Calculated properties

| formula | symmetry | system | method | remark | result | expt. |
|---|---|---|---|---|---|---|
| AgCd₂InS₄ | I4̄2m, No. 121 | - | DFT (r2SCAN) | - | hole conductivity effective mass (directional harmonic mean) 0.391 m_0 | - |
| Al₅As₃N₂ | R3m, No. 160 | at p = 3 GPa | DFT (PBEsol) | without LO-TO splitting | maximum zone-center phonon frequency (no LO-TO splitting) 702 cm⁻¹ | - |
| BaHfSe3 | R-3c | - | DFT (PBEsol) | doubtful | electron effective mass 0.26 m_0 | - |
| Ag₂Br₆InSc | R3, No. 146 | - | DFT (PBEsol) | without LO-TO splitting | maximum zone-center phonon frequency (no LO-TO splitting) 216 cm⁻¹ | - |
| Be₂Pb₃S₃Se₂ | R3̄m, No. 166 | - | DFT (PBEsol) | - | atomic volume 20.5 A^3/atom | - |
| GeLa₂Rh₃ | R3̄m, No. 166 | -3% (0001) biaxial strain | DFT (r2SCAN) | - | lowest optical phonon frequency at Γ (imaginary shown as negative) 66.21 cm⁻¹ | - |
| GeIrMoSi | Cmmm, No. 65 | - | SevenNet-l3i5 (machine-learned potential) | - | G_VRH 47.88 GPa; modulus of elasticity (Hill average) 134.2 GPa; Poisson's ratio (Voigt–Reuss–Hill average) 0.401; longitudinal wave speed cL in a polycrystal 5.104 km s⁻¹; transverse acoustic velocity vT in polycrystalline form 2.072 km s⁻¹; Debye temperature (elastic) 286.6 K | - |
| MnPd₇ | Fm3̄m, No. 225 | - | DFT (PBEsol) | not the ground state | compression modulus 192 GPa | - |
| Ge₈TaV₂W | P1̄, No. 2 | - | HSE12 | - | D(E) averaged from about 0.4 eV below to about 0.4 eV above EF 0.245 states/eV per atom; alloy formation enthalpy from the C2/m parent compounds VTaGe₄ and VWGe₄ 0.337 meV atom⁻¹ | - |
| BGeLiO₄ | I4̄, No. 82 | - | DFT (PBEsol) | - | calculated electronic band gap 4.65 eV | - |
| InZn₂Zr₃ | P4/mmm, No. 123 | - | DFT (PBEsol) | - | compression modulus 108 GPa | - |
| Ni₅Ti | Cmmm, No. 65 | -3% axial strain in the [001] direction | BLYP | - | D(E) averaged from about 0.2 eV below to about 0.2 eV above EF 1.094 states/eV per atom; strain energy 4.049 meV atom⁻¹; uniaxial tensile stress (negative in compression) -3.559 GPa | - |
| Al₂InN₄Sc | P4̄m2, No. 115 | +2.4% equibiaxial strain in (100), other strain components zero | DFT (r2SCAN) | - | average nearest-neighbor distance ⟨dNN⟩ 2.001 Å; shortest N–neighbor distance in the first coordination shell 1.938 Å; maximum distance from N to its first-shell neighbors 2.180 Å | - |
| Ge₃S₂SeY₆ | C2/m, No. 12 | - | DFT (r2SCAN) | - | density 5.128 g/cm^3; average nearest-neighbor distance ⟨dNN⟩ 2.859 Å; lattice constant a 7.073 Å; b lattice parameter 12.25 Å; unit cell dimension c 7.090 Å; β (conventional cell) 109.4 degrees | - |
| Au₃LiLu₄ | P4/mmm, No. 123 | - | HSE12s | - | lowest optical phonon frequency at Γ (imaginary shown as negative) 36.95 cm⁻¹ | - |
| Cu₇Si | Fm3̄m, No. 225 | -0.5% axial strain in the [110] direction | hybrid DFT (HSE06) | - | D(E) averaged from about 0.2 eV below to about 0.2 eV above EF 0.224 states/eV per atom; strain energy 0.160 meV atom⁻¹; uniaxial tensile stress (negative in compression) -0.821 GPa | - |
| CdZn3SeTe2S | Pm | - | DFT (r2SCAN) | - | electron effective mass 0.14 m_0 | - |
| Ge₃SSnTe₃ | Pm, No. 6 | - | hybrid DFT (HSE06) | doubtful | electron effective mass 0.19 m_0 | - |
| Ta2Si3C4Ge | R3m | at 6 GPa | DFT (PBEsol) | without LO-TO splitting | maximum zone-center phonon frequency (no LO-TO splitting) 895 cm⁻¹ | - |
| Mg₅P₄Sr | P3̄m1, No. 164 | - | optB88-vdW | - | hole conductivity effective mass (directional harmonic mean) 0.310 m_0; G_VRH 34.85 GPa; modulus of elasticity (Hill average) 87.69 GPa; elastic stiffness constant C11 112.6 GPa; elastic stiffness constant C12 47.39 GPa | - |
| Sr4Zn3HgAs4 | P1 | - | PBE0 | - | calculated electronic band gap 1.37 eV | - |
| ScZrTi2P2 | I4mm | - | MACE-MPA-0 (machine-learned potential) | - | compression modulus 142 GPa | - |
| AlO₃PSe | P1, No. 1 | - | DFT (PBEsol) | - | atomic volume 18.0 A^3/atom | - |
| magnesium oxide | P3m1, No. 156 | +1.2% [11̄00]/[112̄0] shear strain | hybrid DFT (HSE06) | - | calculated electronic band gap 5.22 eV | unstrained MgO (cubic, Fm-3m): band gap 7.5 eV |
| AgInSn₈ | C222, No. 21 | - | HISS | - | calculated electronic band gap 0.00 eV | - |
| MnZnTe2 | P-4m2 | - | LDA+U | - | net magnetic moment μ 0.00 μB/atom | - |
| HfIr₄Ti₃ | Imm2, No. 44 | - | DFT (PBEsol) | - | D(E) averaged from about 0.4 eV below to about 0.4 eV above EF 0.751 states/eV per atom; G_VRH 74.98 GPa; modulus of elasticity (Hill average) 203.4 GPa; highest Gamma-point phonon wavenumber of the calculated cell 279.5 cm⁻¹; alloy formation enthalpy from the Cmmm parent compounds TiIr and HfIr 26.62 meV atom⁻¹; Poisson's ratio (Voigt–Reuss–Hill average) 0.356 | - |
| AlCa₂NO₂ | Cmc2₁, No. 36 | - | hybrid DFT (HSE06) | - | formation energy per atom -2.36 eV atom⁻¹ | - |
| Pb₅S₅SnTe | P3m1, No. 156 | -1% (112̄0) biaxial strain | r2SCAN+rVV10 | - | lattice constant a 4.110 Å; unit cell dimension c 22.63 Å; density 7.168 g/cm^3; average nearest-neighbor distance ⟨dNN⟩ 2.865 Å; shortest S–neighbor distance in the first coordination shell 2.834 Å; maximum distance from S to its first-shell neighbors 3.218 Å | - |
| CuIr₂Y₂ | Immm, No. 71 | -3% axial strain in the [010] direction | r2SCAN+SOC | - | D(E) averaged from about 0.2 eV below to about 0.2 eV above EF 0.651 states/eV per atom; strain energy 7.231 meV atom⁻¹; uniaxial tensile stress (negative in compression) -3.993 GPa | - |
| AlGa₅InSb₇ | R3m, No. 160 | - | DFT (r2SCAN) | - | atomic volume 29.8 A^3/atom | - |
| AgMo₆Pt | Pm3̄, No. 200 | - | DFT-LDA | doubtful: it includes the strain energy of another functional's geometry | formation energy per atom 0.10 eV atom⁻¹ | - |